Calculated properties

Compound, Space group, Case, Functional, Remark, Result
GaN, -, "As migration by the vacancy mechanism, wurtzite, on N's site, paired with a vacancy of N, charge +1", RPA+ on HSE06's orbitals, The program warned of gap_may_close; this method missed its lab check, three-dimensional diffusion barrier 4.50 eV
orthorhombic Si2N2O, No. 36, "diffusion of interstitial Ge, orthorhombic, charge state 0", DFT (r2SCAN), -, ΔEm ([0 0 1] direction) 0.88 eV; upper limit of the migration energy within the (1 0 0) plane 3.77 eV
monoclinic ordered Hf0.5Zr0.5O2, No. 7, "diffusion of interstitial Mn, ordered ferroelectric, charge state 0, unpaired electrons: 1", hybrid DFT (HSE06), "If the spin changes on the way, to 3 unpaired electrons, the barrier in r2SCAN could be as low as 1.76 eV; If the spin changes on the way, to 3 unpaired electrons, the barrier in HSE06 could be as low as 1.50 eV", ΔEm ([1 0 0] direction) 2.44 eV
GaP, -, "diffusion of interstitial Br, zinc-blende, charge state +1", DFT (r2SCAN), not checked against measurements, three-dimensional diffusion barrier 1.06 eV
HfO2, -, "diffusion of interstitial Si, polar orthorhombic, charge state +4", hybrid DFT (HSE06), this method missed its lab check, barrier height for migration in the [0 0 1] direction 1.96 eV
tetragonal Ca2SnGe2, No. 127, "Ca vacancy migration, path: the easiest", r2SCAN on a learned potential's paths, -, migration energy 1.21 eV
hexagonal AlN, No. 186, "diffusion of interstitial S, wurtzite, charge state 0", DFT (r2SCAN), -, three-dimensional migration energy 1.33 eV
cubic ordered Sn0.125Ge0.875, No. 215, "Ge vacancy migration, path: the easiest", r2SCAN on a learned potential's paths, -, migration energy 0.92 eV